Computed values

r²SCAN gives orthorhombic Mg6Pd2Ga [Immm] a CIELAB lightness L* of 91, an a* of 0.00, a b* of 4 and a CIELAB chroma C* of 4. r²SCAN predicts that Hf2InC MAX phase [P63/mmc] has a CIELAB lightness L* of 75, an a* of 0.00, a b* of 0.00 and a CIELAB chroma C* of 1. r²SCAN predicts that cubic Ru2ZrIn [Fm-3m] has a CIELAB lightness L* of 74, an a* of 12, a b* of 2 and a CIELAB chroma C* of 12. r2SCAN+rVV10 gives tetragonal CaFeP [P4/nmm] a CIELAB lightness L* of 72, an a* of -3, a b* of 7 and a CIELAB chroma C* of 8. r²SCAN gives hexagonal CaYNi8C2 [P6/mmm] a CIELAB lightness L* of 80, an a* of -2, a b* of 2 and a CIELAB chroma C* of 3. r²SCAN gives orthorhombic GdMnGe [Pnma] a CIELAB lightness L* of 75, an a* of 0.00, a b* of 3 and a CIELAB chroma C* of 3. r²SCAN predicts that Zr6IrAs2 [P-62m] has a CIELAB lightness L* of 79, an a* of 0.00, a b* of 3 and a CIELAB chroma C* of 3. r²SCAN gives orthorhombic Rh6In5Al [Cmmm] a CIELAB lightness L* of 75, an a* of 0.00, a b* of 6 and a CIELAB chroma C* of 6. r²SCAN predicts that tetragonal PaPdP2 [I4/mmm] has a CIELAB lightness L* of 77, an a* of 3, a b* of 1 and a CIELAB chroma C* of 3. r²SCAN gives orthorhombic Y3Mg3Zn8 [Immm] a CIELAB lightness L* of 82, an a* of 1, a b* of 7 and a CIELAB chroma C* of 7. r²SCAN gives orthorhombic SmCoSi2 [Cmcm] a CIELAB lightness L* of 70, an a* of 0.00, a b* of 1 and a CIELAB chroma C* of 1. r²SCAN gives VRh3Zn2 [Cmmm] a CIELAB lightness L* of 82, an a* of 0.00, a b* of -4 and a CIELAB chroma C* of 4.